DFT results

amorphous SiO2 with 4.1 OH per nm², reaction O-H* + Hf(NMe2)4 → O-Hf(NMe2)3* + HNMe2 (Hf(NMe2)4 = tetrakis(dimethylamido)hafnium) at a full inhibitor layer of butanoic acid (bound by nPrCOOH + OH* → C4H7O2* + H2O; 3.4 per nm²), 1.45 nm² cell | HSE06-D3(BJ)//r2SCAN+rVV10 (remark: not checked against measurements; one patch of a glass that a learned potential made; the slab has a lower form) | ΔE, separated reactants → adsorbed products: -0.34 eV | reaction energy from the separated reactants to the separated products: -0.37 eV
the reaction CH2C(CH2)CH2O* + O* → CH2C(CH)CH2O* + OH* on Ru(10-15) | RPBE//rev-vdW-DF2 (remark: not checked against measurements) | ΔE of reaction with adsorbates at infinite separation: 0.64 eV
elementary step SiH2Cl* + * → SiH2* + Cl* on Mo(321) | r2SCAN+rVV10//rev-vdW-DF2 (remark: not checked against measurements) | ΔE of reaction with adsorbates at infinite separation: -1.18 eV
surface reaction Rh(acac)(CO)2(ads) → Rh(CO)2(ads) + acac(ads) on Rh(111), acac: acetylacetonate | RPBE//rev-vdW-DF2 (remark: this method puts whole depositions too far uphill) | ΔE of reaction with adsorbates at infinite separation: 0.41 eV
otherwise adsorbate-free Si(001)-(2×1) capped by one monolayer of Ge, reaction SiH2Cl* → SiH2* + Cl* (decomposition of an adsorbed fragment; the group's Cl moves to a surface Ge atom that is three or more bonds from its site, and its Si atom bonds to a surface Ge atom that is two bonds from its site) at the two atoms of one dimer (Ge-SiH2Cl and Ge-Cl), slab model with a 2.36 nm² lateral cell | HSE06-D3(BJ)//r2SCAN+rVV10 (remark: not checked against measurements; a state with two lone dangling bonds may have a lower, spin-polarized form) | reaction energy (ΔE_rxn): 0.38 eV
Cu(111) (clean surface), reaction C2H3O2* + NH3 → AcOH + NH2* at a full inhibitor layer of acetic acid (bound by AcOH → C2H3O2* + ½ H2; 6.7 per nm²), 1.48 nm² of surface per supercell | RPBE//r2SCAN+rVV10 (remark: r2SCAN+rVV10 missed its lab check on layers' densities and losses) | reaction energy including product desorption, relative to the separated reactants, with the surface annealed: -0.09 eV